amorphous In-Ga-Zn oxide (In:Ga:Zn = 1:2:1), Zn atom (bonded to 5 O; 2.81 Å from the defect) at an O vacancy holding two H (charge +2; as one H on metal and a hydroxyl; the missing O was bonded to 2 Ga and 1 Zn; nearest metals Ga at 1.7 Å, Zn at 2.1 Å, Ga at 2.9 Å, Ga at 3.1 Å and Zn at 3.3 Å); DFT (r2SCAN) (remark: not checked against measurements; a learned potential made the glass; includes a lasting rearrangement of the glass; without the cell's charged background, about 0.2 eV higher per unit of positive charge; with the core hole its sign may differ); initial-state Zn 1s binding-energy shift (relative to its element's mean in the defect-free film) -0.18 eV; initial-state Zn 1s binding-energy shift (relative to the same atom without the defect) 0.33 eV
periclase (magnesium oxide), Ti–B complex (Ti_Mg–B_Mg), charge +1, spin 1, about C1 symmetry, nucleus: O with 5 Mg at 2.09 to 2.13 Å and 1 Ti at 2.13 Å, 2.13 Å from the atom with the most spin; hybrid DFT (HSE06); isotropic ¹⁷O hyperfine coupling a 0.62 MHz; axial ¹⁷O hyperfine coupling b (A∥ = a + 2b) -2.25 MHz; quadrupole coupling eQVzz/h of ¹⁷O 0.53 MHz; field-gradient asymmetry η 0.12; net spin on the atom (in its Voronoi cell) 0.036 electrons; net p spin on the atom (in its PAW sphere) 0.007 electrons
wurtzite GaN with 8.33% Zn and 8.33% Zr on the cation sublattice, (0001) film, +2% epitaxial strain, one Ga₄₀Zn₄Zr₄N₄₈ SQS supercell; r²SCAN+rVV10 (remark: not checked against measurements); electromechanical coupling kt² 5.8 %
(101) face of α-cristobalite (SiO₂) bearing 4.9 single silanols (≡Si–OH) per square nanometre, reaction O-H* + SnEt4 → O-SnEt3* + C2H6 (first ligand exchange), 1.63 nm² supercell; HSE06-D3(BJ)//r²SCAN+rVV10 (remark: r2SCAN+rVV10 missed its lab check on barriers); activation barrier (from the adsorbed state) 1.13 eV; transition-state energy (relative to the separated reactants) 0.36 eV; reverse barrier (from the adsorbed products) 2.17 eV; overall barrier (largest rise from any state to a later one, desorption included) 1.13 eV
a shorted capacitor of wurtzite GaN (0001) between N-ended VN(111) electrodes, 8 cation planes thick, rock-salt VN strained to fit the film, abrupt single-domain model; LDA on r²SCAN+rVV10 geometries (remark: the same calculation in r2SCAN+rVV10 missed its lab check; an electrode reconstructed; sensitive to spin; includes any change in the interface's bonding); change in the electron barrier on polarization switching (pointing away from the electrode minus toward it) -0.23 eV
AlF/Rh(100), surface cell area 1.16 nm²; rev-vdW-DF2 (remark: not checked against measurements; lies above a mixture of thinner and denser layers in rev-vdW-DF2); mean adsorption energy per adsorbate (negative if bound) (5.2 per nm²) -3.83 eV
a-InGaO (In:Ga = 1:1), O atom (neighbours Ga at 2.00 Å (which has 4 O), In at 2.15 Å (5 O), In at 2.24 Å (6 O), In at 2.39 Å (6 O); 2.19 Å from the defect) at an O vacancy (charge +2; the missing O was bonded to 1 In and 3 Ga; nearest metals Ga at 2.2 Å, Ga at 2.3 Å, Ga at 2.3 Å, In at 2.7 Å and Ga at 3.0 Å); DFT (r2SCAN) (remark: such values missed their lab check; a learned potential made the glass); quadrupole coupling C_Q of ¹⁷O -1.81 MHz; field-gradient asymmetry η 0.59
amorphous Si₃N₄ (NH₂: 4.3 nm⁻², NH: 4.3 nm⁻²), C atom (in C11H20O2; bonded to 4 C; C-C 1.52 to 1.54 Å) of reacted 2,2,6,6-tetramethyl-3,5-heptanedione (enol) (inserted into a surface Si-N bond), surface coverage 0.43 nm⁻²; HSE06 ΔSCF on r²SCAN+rVV10 geometries (remark: not checked against measurements; one small patch, and a learned potential made the glass; the surface is metastable, as it has a lower form; other products may be lower); core-level C 1s binding-energy shift (relative to C bonded to 4 C in gaseous Hthd, 1.51, 1.53, 1.54 and 1.54 Å from its heavy neighbours) -1.28 eV
bare WC(0001), ending in W, ordered monolayer of the phosphonic acid C12H27O3P (R-PO(OH)2 → RPO3H* + ½ H2, R = dodecyl), Γ = 3.42 molecules nm⁻², 1/cell; rev-vdW-DF2 (remark: not checked against measurements); reaction energy per molecule (from the uncoated surface and the gas, negative if favourable) -3.52 eV; reaction energy per area (from the uncoated surface and the gas, negative if favourable) -12.0 eV/nm²; work function of the uncoated surface 5.12 eV
RuAl (CsCl structure) Σ3 (111)[11̄0] STGB containing Ni substituted for Al, with 3.24 solute atoms per square nanometre; PBEsol + Landauer transport (remark: the same calculation in r2SCAN missed its lab check on pure metals' clean boundaries; may not be converged; its magnetic state is unsure); specific resistance added to the clean boundary's 0.37 fΩ m²; specific resistance 1.87 fΩ m²; mean electron reflection probability 72.1 %; Landauer conductance per area 0.3863 ×10¹⁵ S/m²
slab model of the tetragonal Hf₀.₅Zr₀.₅O₂ (001) surface (P42/nmc, free-standing, 4 cation layers), hkl in the 3.6 × 3.6 × 5.2 Å setting, alternating-plane Hf/Zr ordering, in-plane lattice free to relax, areas as cut from the crystal, unpassivated; r²SCAN+rVV10 (remark: not checked against measurements; the film left that phase as it relaxed, and what it became depends on the search); higher principal in-plane strain from the bulk's lattice (positive if tensile) 8.49 %
BP (space group F-43m) doped with Ge to 2.7×10²¹ cm⁻³ (6.25% substitution of P), non-SOC calculation, ordered array of neutral impurities, host at its undoped r2SCAN lattice constants; DFT (r2SCAN) (remark: not checked against measurements); band velocity relative to the undoped band's (corrected for the array's band folding, at the Fermi surface) 0.98; spectral weight kept by the unfolded band (at the Fermi surface) 76 %; share of the band on Ge (at the Fermi surface) 11 %; share of the band on the replaced atom before doping (at the Fermi surface) 3.6 %
bound reactant pair Ir(acac)(CO)/HBr ahead of the gas-phase oxidative addition to IrH(acac)Br(CO), singlet; acac: acetylacetonate; ωB97X-D3(BJ); entropy at 298 K and 1 bar relative to the separated reactants -142.3 J/(mol K); total Hirshfeld charge on the first reactant's atoms -0.25 e
V_N–2H complex near the interface of SiO₂ on the polar GaN faces, d = 1.3 Å into GaN, interface 1: Ga-polar GaN(0001)/SiO₂; TASK (remark: one site in one model; a metastable level in HSE06; the passivant doesn't stay bonded at the defect; the defect moves or rebonds away from this site; includes a wider rearrangement of the stack; its depth differs with its charge; the same calculation in HSE06 missed its lab check); transition level above valence band of GaN (+5/+4) 0.88 eV; transition level above valence band of GaN (+4/+3) 1.21 eV; transition level above valence band of GaN (+3/+2) 1.19 eV; transition level above valence band of GaN (+2/+1) 0.16 eV
B3 aluminum phosphide, Bi substitutional on P (Bi_P), Δμ_Bi = 0 eV, Δμ_P = 0 eV, relative to the elemental phases; r²SCAN with HSE06 band edges (remark: not checked against measurements); formation energy with Fermi level at valence band top (charge +2) 1.92 eV; formation energy with Fermi level at valence band top (charge 0) 2.34 eV; formation energy with Fermi level in mid gap 2.34 eV
amorphous In-Ga-Zn oxide (In:Ga:Zn = 2:1:2), O atom (bonded to 1 In and 3 Zn; 2.86 Å from the defect) at an O vacancy holding one H (charge -1; as H on metal; the missing O was bonded to 1 In, 1 Ga and 1 Zn; nearest metals Ga at 1.8 Å, Zn at 1.9 Å, Zn at 2.5 Å, In at 2.7 Å and Ga at 3.6 Å); DFT (r2SCAN) (remark: such values missed their lab check; a learned potential made the glass; it may ionize in a larger cell; metals trap two of the electrons, and in HSE06 such forms are almost never as stable as charge +1); quadrupole coupling C_Q of ¹⁷O -1.52 MHz; field-gradient asymmetry η 0.74